Computed values

At the PET-OMat-S (machine-learned potential) level, Os3NiSb3As5 [Pm] (-3% biaxial strain in the (001) plane) shows a strain energy of 30.05 meV/atom and an average in-plane stress (tensile positive) of -8.953 GPa.

According to PET-OMat-S+D3(BJ) (machine-learned potential), Te-I (ε_[11̄00] = -4.5%, uniaxial) has a strain energy of 1.189 meV/atom and a σ (uniaxial, tension positive) of -0.194 GPa.

According to MACE-MPA-0+D3(BJ) (machine-learned potential), Sc3GaAlN5 [I4mm] (-1.5% biaxial strain in the (001) plane) has a strain energy of 6.137 meV/atom and an average in-plane stress (tensile positive) of -6.482 GPa.

According to SevenNet-l3i5 (machine-learned potential), Co2 Ni2 Pd1 [R3̄m, rhombohedral] (+1% equibiaxial strain in (0001)) has a strain energy of 2.765 meV/atom and an average in-plane stress (tensile positive) of 3.647 GPa.

According to PET-OMat-S (machine-learned potential), Fe1 Mn2 Ni3 [Pmmm, orthorhombic] (+2.25% shear, axes [010] and [100]) has a strain energy of 1.892 meV/atom and a σ_shear of 2.266 GPa.

At the PET-OMat-S (machine-learned potential) level, Mo1 N2 Ti1 [P3m1, trigonal] (-2% equibiaxial strain in (0001)) shows a strain energy of 15.34 meV/atom and an average in-plane stress (tensile positive) of -12.96 GPa.

According to PET-OMat-S (machine-learned potential), Al1 Ga1 In1 Sb3 [P3m1, trigonal] (+1.5% equibiaxial strain in (0001)) has a strain energy of 4.055 meV/atom and an average in-plane stress (tensile positive) of 1.323 GPa.

According to SevenNet-l3i5 (machine-learned potential), Hf2 La1 O7 Y1 [Imma, orthorhombic] (-0.5% equibiaxial strain in (100)) has a strain energy of 0.704 meV/atom and an average in-plane stress (tensile positive) of -1.617 GPa.